PET-OMAD-S (machine-learned potential) run on Nb5WC3N3 [P3m1] finished: single-crystal elastic constant C44 = 158.8 GPa, Poisson's ratio ν_H in the Hill approximation = 0.267, polycrystalline longitudinal sound velocity = 7.470 km/s, transverse sound velocity v_t of the polycrystalline aggregate = 4.211 km/s, Θ_D (elastic) = 635.7 K
PET-OMAD-S (machine-learned potential) run on BaAl2Te4 [I422] finished: single-crystal elastic constant C44 = 17.37 GPa, Poisson's ratio ν_H in the Hill approximation = 0.237, polycrystalline longitudinal sound velocity = 3.010 km/s, transverse sound velocity v_t of the polycrystalline aggregate = 1.766 km/s, Θ_D (elastic) = 179.8 K
DFT-PBEsol run on In2NAs [P-4m2] finished: single-crystal elastic constant C44 = 36.45 GPa, Poisson's ratio ν_H in the Hill approximation = 0.340, theoretical Vickers hardness (H_v, empirical model) = 4.522 GPa, polycrystalline longitudinal sound velocity = 4.432 km/s, transverse sound velocity v_t of the polycrystalline aggregate = 2.180 km/s, Θ_D (elastic) = 264.2 K
DFT-PBEsol run on Cd2In2O5 [R3m] finished: single-crystal elastic constant C44 = 22.61 GPa, Poisson's ratio ν_H in the Hill approximation = 0.405, polycrystalline longitudinal sound velocity = 4.973 km/s, transverse sound velocity v_t of the polycrystalline aggregate = 1.986 km/s, Θ_D (elastic) = 274.0 K
PET-OMat-S (machine-learned potential) run on ordered InP0.25As0.5Sb0.25 [R3m] finished: single-crystal elastic constant C44 = 20.19 GPa, Poisson's ratio ν_H in the Hill approximation = 0.288, theoretical Vickers hardness (H_v, empirical model) = 3.376 GPa, polycrystalline longitudinal sound velocity = 3.806 km/s, transverse sound velocity v_t of the polycrystalline aggregate = 2.076 km/s, Θ_D (elastic) = 220.7 K
PET-OMat-S+D3(BJ) (machine-learned potential) run on Ca3SeO6 [R-3] finished: single-crystal elastic constant C44 = 50.90 GPa, Poisson's ratio ν_H in the Hill approximation = 0.290, polycrystalline longitudinal sound velocity = 7.003 km/s, transverse sound velocity v_t of the polycrystalline aggregate = 3.809 km/s, Θ_D (elastic) = 547.8 K
PET-OMat-S (machine-learned potential) run on CaYSb [P4/nmm] finished: single-crystal elastic constant C44 = 27.01 GPa, Poisson's ratio ν_H in the Hill approximation = 0.248, polycrystalline longitudinal sound velocity = 4.172 km/s, transverse sound velocity v_t of the polycrystalline aggregate = 2.414 km/s, Θ_D (elastic) = 255.5 K
PET-OMAD-S (machine-learned potential) run on Be5Sc [P6/mmm] finished: single-crystal elastic constant C44 = 131.6 GPa, Poisson's ratio ν_H in the Hill approximation = 0.138, polycrystalline longitudinal sound velocity = 9.752 km/s, transverse sound velocity v_t of the polycrystalline aggregate = 6.320 km/s, Θ_D (elastic) = 950.2 K
SevenNet-l3i5 (machine-learned potential) run on Ga7P3Bi3Sb [R3m] finished: single-crystal elastic constant C44 = 19.20 GPa, Poisson's ratio ν_H in the Hill approximation = 0.326, polycrystalline longitudinal sound velocity = 3.552 km/s, transverse sound velocity v_t of the polycrystalline aggregate = 1.804 km/s, Θ_D (elastic) = 201.6 K
DFT-PBEsol run on BaCaZnMg [F-43m] finished: single-crystal elastic constant C44 = 15.85 GPa, isotropically averaged Drude plasma energy = 3.111 eV, ρ × λ (directional average) = 21.82 10⁻¹⁶ Ω m², Poisson's ratio ν_H in the Hill approximation = 0.280, polycrystalline longitudinal sound velocity = 3.372 km/s, transverse sound velocity v_t of the polycrystalline aggregate = 1.865 km/s
SevenNet-0 (machine-learned potential) run on Pb2LaTaO6 [R-3] finished: single-crystal elastic constant C44 = 37.51 GPa, Poisson's ratio ν_H in the Hill approximation = 0.353, polycrystalline longitudinal sound velocity = 3.874 km/s, transverse sound velocity v_t of the polycrystalline aggregate = 1.847 km/s, Θ_D (elastic) = 245.0 K
PET-OMat-S (machine-learned potential) run on FePt2In [P4/mmm] (remark: not the ground state) finished: single-crystal elastic constant C44 = 53.45 GPa, Poisson's ratio ν_H in the Hill approximation = 0.396, polycrystalline longitudinal sound velocity = 3.824 km/s, transverse sound velocity v_t of the polycrystalline aggregate = 1.585 km/s, Θ_D (elastic) = 211.9 K